Simulation summary

According to RPBE, Cu₂MgO₄ [Fd3̄m] (compare: mixture) has a V0 (RPBE) of 11.00 Å³ per atom, a RPBE formation energy of -0.865 eV per atom and a RPBE max. site moment of 0.94 μB. According to r2SCAN meta-GGA, PrNiTeO6 [C2] (remark: 4f moments left out) has a max. atomic moment of 1.62 μB, a saturation magnetization of 0.00 T and a magnetic energy difference ΔE = E_other − EFM (lowest-energy other order) of -2 meV per magnetic atom. At the r2SCAN meta-GGA level, Mn₃Se₄Tl₂ [C2/m] shows a density ρ of 6.27 g/cc, an energy relative to competing phases of 26 meV/atom and a cohesive energy (E_coh) of 3.44 eV per atom. At the HSE06+D3 level, Au₂Se₄W [I4̄2m] shows a calculated E_gap of 0.78 eV. At the HSE06+D3 level, beta-O₂Pt [Pnnm] shows a ΔHf of -0.45 eV per atom. As measured, O2Pt (phase not stated) has a formation enthalpy of -134 kJ/mol (298 K). At the r²SCAN+rVV10 level, IrLiTe₂ [P3̄m1] shows a magnetization M of 0.00 Bohr magnetons per atom. At the r²SCAN+U level, Li₃Ni₂O₆Sb [C2/m] shows a density ρ of 5.26 g/cc and an energy relative to competing phases of -28 meV/atom. At the r2SCAN meta-GGA level, MgMn2CrN4 [Pmn21] shows a magnetization M of 0.00 Bohr magnetons per atom.